Simulation summary

ordered Mg0.25Zn0.25Hg0.5S (I-42m) | TASK | effective mass of electrons: 0.21 m0
Cs2BrClF4 (P2/m) | r²SCAN | effective mass of electrons: 3.17 m0
TiCu2Au2S4 (I-42m) | v2-sregTM | effective mass of electrons: 0.50 m0
ordered Sr0.5Ca0.5Cl2 (P4/mmm), superlattice with a 1 + 1 repeat | LDA (remark: doubtful) | effective mass of electrons: 0.68 m0
Mg2Cd4Se5Te (Cm) | r²SCAN | effective mass of electrons: 0.15 m0
CsAlSe3 (Cc) | BEEF-vdW | effective mass of electrons: 1.29 m0
RbCsO (F-43m) | PBEsol | effective mass of electrons: 0.33 m0
ordered TeOI3.5Br0.5 (P1) | BEEF-vdW | effective mass of electrons: 0.83 m0
Al2SeSCl2 (P-1) | rVV10 (remark: doubtful) | effective mass of electrons: 0.46 m0
MgSc2HfO6 (R3) | PBEsol (remark: doubtful) | effective mass of electrons: 2.12 m0
InAgFr2Cl6 (Fm-3m) | PBEsol+SOC | effective mass of electrons: 0.26 m0
HfAg2Cl6 (R-3) | r2SCAN+SOC | effective mass of electrons: 1.45 m0
Cu2SiTe3 (Cmc21) | MGGAC | effective mass of electrons: 0.36 m0
KCd2InTeSe3 (Cm) | PBEsol | effective mass of electrons: 0.11 m0
PCl2Br (P1) | TASK | effective mass of electrons: 0.52 m0
PbSr3S4 (P4/mmm) | r²SCAN | effective mass of electrons: 0.23 m0